β-Si3N4(0001) with 6.0 NH2 and 6.0 NH per nm², Hf atom (in Cl4H5HfN3Ta; bonded to 3 N, and to 4 N of the surface) of the adsorbed product of the step Hf-N-H* + TaCl5 → Hf-N-TaCl4* + HCl (earlier: HfCl4 binds at N-H and loses Cl as HCl, then NH3 replaces the grafted group's Cl with NH2, releasing HCl (three times)), coverage 0.67 per nm²; r²SCAN ΔSCF on r²SCAN+rVV10 geometries (remark: not checked against measurements; the product may have lower forms; less sure for a transition metal in a compound); Hf 4f7/2 BE shift from Hf with 4 bonded Cl neighbors in HfCl$_{4}$ vapor -4.87 eV; ΔBE_initial(Hf 4f7/2) vs. Hf bonded to 4 Cl in HfCl$_{4}$(g) -3.53 eV; final-state contribution to the Hf 4f7/2 core-level shift relative to Hf bonded to 4 Cl in gas-phase HfCl$_{4}$ -1.34 eV
Mo_4 on clean distorted-cubic TaN(100); DFT-PBEsol (remark: a soft, vacancy-free slab, unlike the real crystal; the same calculation in r2SCAN+rVV10 missed its lab check; reactions weren't searched for, so a lower one may exist); ΔE (surface-bond-breaking vs lowest-energy intact configuration) -0.50 eV